DFT results

Crystal, Space group, Case, Functional, Remark, Formation energy [eV]
tetragonal CaZnBiF, "P4/nmm, No. 129", "neutral Bi interstitial, pure-element reservoirs, 32-atom supercell", PET-OMAD-S (machine-learned potential), -, 2.17
CdI2-type MgBr2, -, "neutral Mg vacancy, (0001) biaxial strain ε = -0.5%, 27-atom cell, Br-rich limit", PBEsol+D3, doubtful: it includes the strain energy of another functional's geometry, 0.71
NiCuSi, F-43m, "neutral Cu-on-Ni antisite, 24-atom cell, from the pure elements", MACE-MPA-0 (machine-learned potential), -, 0.63
monoclinic AgAlSb4O12, "P2/m, No. 10", "neutral Sb vacancy (site 2 of 2), pure-element reservoirs, 36-atom supercell", r2SCAN, doubtful: it includes the strain energy of another functional's geometry, 9.43